DFT results

Crystal; Symmetry; Functional; Result
AgI4KLi2; I-42m; r2SCAN shifted to the HSE06 gap+SOC; "RI (long-wavelength limit) 1.92; electronic part of the relative permittivity (ε_el) 3.70; index of refraction at 589 nm 1.98; Δn(λ → ∞) 0.061; optical birefringence at 589 nm 0.068; ν_d 21"
K3VS4; Pnma; r2SCAN+rVV10; "C11 43.2 GPa; C12 18.0 GPa; C13 13.1 GPa; C22 31.6 GPa; C23 15.8 GPa; C33 38.5 GPa"
As2Cl9Cs3; P-3m1; r2SCAN+rVV10; effective mass of electrons 0.61 m0
In2La2Sn; Cmcm; r2SCAN meta-GGA; "La-5d N(E_F) per eV per La atom 0.79; La-4f N(E_F) per eV per La atom 0.063; In-5s N(E_F) per eV per In atom 0.021; In-5p N(E_F) per eV per In atom 0.26; Sn-5s N(E_F) per eV per Sn atom 0.005; Sn-5p N(E_F) per eV per Sn atom 0.14"
Ga4MgNiO8; R3m; r2SCAN+U; "C11 336 GPa; C12 136 GPa; C13 117 GPa; C33 335 GPa; C44 73.7 GPa; C14 28.5 GPa"
C2FeLa2; Pnma; r2SCAN meta-GGA; "average Bader volume of La 22.3 Å³; average Bader volume of Fe 13.5 Å³; average Bader volume of C 15.7 Å³"
NpO6RbSb; Imma; r2SCAN shifted to the HSE06 gap; "RI (long-wavelength limit) 1.97; electronic part of the relative permittivity (ε_el) 3.87; index of refraction at 589 nm 2.04; Δn(λ → ∞) 0.026; optical birefringence at 589 nm 0.042; ν_d 18"
double perovskite Ba2NiO6Os; -; r2SCAN+U; "occupation n_5p per Ba atom 5.9; E_F-referenced center of mass of the occupied Ba 5p partial DOS -11.57 eV; occupation n_3d per Ni atom 8.1; E_F-referenced center of mass of the occupied Ni 3d partial DOS -4.30 eV; occupation n_5d per Os atom 5.1; E_F-referenced center of mass of the occupied Os 5d partial DOS -5.32 eV"